silicon-I, substitutional Ga complexed with substitutional Ga (Ga_Si–Ga_Si), charge -1, spin 1/2, about D3d symmetry, nucleus: Si with 4 Si at 2.34 to 2.36 Å, 3.88 Å from the atom with the most spin, mean of 12 alike by r²SCAN on HSE06 geometries (remark: the isotropic part lacks core polarization) -> ²⁹Si isotropic hyperfine coupling constant 0.72 MHz, silicon-29 dipolar hyperfine coupling constant (A∥ − A_iso)/2 0.18 MHz